LDA predicts that BaCl2 (P-62m) (-1.5% uniaxial strain along [11-20], other dimensions held) has a CBM effective mass of 0.56 m₀.
r²SCAN predicts that D019 SnV3 (#194) (at 2 GPa) has a DOS within ~0.2 eV of E_F of 1.154 states/eV per atom.